Within r²SCAN+rVV10, a full inhibitor layer of ethanethiol (bound by EtSH + OH* → C2H5S* + H2O) on amorphous Al2O3 with 7.2×10¹⁴ OH/cm² (inhibitor coverage 4.5 nm⁻² (molecules), 1.11 nm² cell) (remark: one patch of a glass that a learned potential made; the full layer is unfavourable at 200 °C and 100 Pa; the slab has a lower form) is found to have a mean d_S-Al at the adsorbate-surface interface of 2.33 Å, an average Bader partial charge of the largest surface-bound fragment of a molecule of -0.77 e and a supercell dipole moment change from the uninhibited surface, positive when the positive end points to the vacuum of -0.18 e Å.